First-principles data

Calculations on adsorbed CH2NH on Mo(321) with detailed balance with unit sticking on r2SCAN+rVV10//rev-vdW-DF2 (remark: the same calculation in rev-vdW-DF2 missed its lab check on binding energies) yield a log10 of the desorption rate constant in s⁻¹ (200 °C) of -13.7, a log10 of the desorption rate constant in s⁻¹ (300 °C) of -8.3 and a log10 of the desorption rate constant in s⁻¹ (400 °C) of -4.5. Calculations on SiCl2 adsorbed on Ni/Si-terminated NiSi(111) with detailed balance with unit sticking on optB88-vdW//rev-vdW-DF2 (remark: the same calculation in rev-vdW-DF2 missed its lab check on binding energies) yield a log10 of the desorption rate constant in s⁻¹ (200 °C) of -7.5, a log10 of the desorption rate constant in s⁻¹ (300 °C) of -3.3 and a log10 of the desorption rate constant in s⁻¹ (400 °C) of -0.3. With detailed balance with unit sticking on optB88-vdW//rev-vdW-DF2, we obtain for PH3 adsorbed on Ni-terminated δ-Ni2Si(100) (axes b < a < c) (remark: the same calculation in rev-vdW-DF2 missed its lab check on binding energies) a log10 of the desorption rate constant in s⁻¹ (200 °C) of 0.3, a log10 of the desorption rate constant in s⁻¹ (300 °C) of 2.8 and a log10 of the desorption rate constant in s⁻¹ (400 °C) of 4.6. Calculations on adsorbed CuO on Cu(111) with detailed balance with unit sticking on optB88-vdW//rev-vdW-DF2 (remark: the same calculation in rev-vdW-DF2 missed its lab check on binding energies) yield a log10 of the desorption rate constant in s⁻¹ (200 °C) of -25.3, a log10 of the desorption rate constant in s⁻¹ (300 °C) of -18.0 and a log10 of the desorption rate constant in s⁻¹ (400 °C) of -13.0. Calculations on SiHF3 surface species on a Mo5Si3(110) slab with silicon termination with detailed balance with unit sticking on rev-vdW-DF2 (remark: this method missed its lab check on binding energies; some starts fell apart, so it may be short-lived) yield a log10 of the desorption rate constant in s⁻¹ (200 °C) of 13.1, a log10 of the desorption rate constant in s⁻¹ (300 °C) of 13.4 and a log10 of the desorption rate constant in s⁻¹ (400 °C) of 13.5. Calculations on SiCl4 adsorbed on Si-terminated tetragonal MoSi2(112) with detailed balance with unit sticking on r2SCAN+rVV10//rev-vdW-DF2 (remark: the same calculation in rev-vdW-DF2 missed its lab check on binding energies) yield a log10 of the desorption rate constant in s⁻¹ (200 °C) of 11.8, a log10 of the desorption rate constant in s⁻¹ (300 °C) of 12.4 and a log10 of the desorption rate constant in s⁻¹ (400 °C) of 12.8. Calculations on MoI3 adsorbed on Mo/N-terminated β-Mo2N(001) with detailed balance with unit sticking on optB88-vdW//rev-vdW-DF2 (remark: the same calculation in rev-vdW-DF2 missed its lab check on binding energies; some starts fell apart, so it may be short-lived) yield a log10 of the desorption rate constant in s⁻¹ (200 °C) of -40.9, a log10 of the desorption rate constant in s⁻¹ (300 °C) of -30.7 and a log10 of the desorption rate constant in s⁻¹ (400 °C) of -23.5. Calculations on Ir(Me-amd)(CO)2 adsorbed on Al/Ir-terminated IrAl(110) (Me-amd: N,N'-dimethylacetamidinate) with detailed balance with unit sticking on optB88-vdW//rev-vdW-DF2 (remark: the same calculation in rev-vdW-DF2 missed its lab check on binding energies) yield a log10 of the desorption rate constant in s⁻¹ (200 °C) of -10.6, a log10 of the desorption rate constant in s⁻¹ (300 °C) of -5.1 and a log10 of the desorption rate constant in s⁻¹ (400 °C) of -1.3.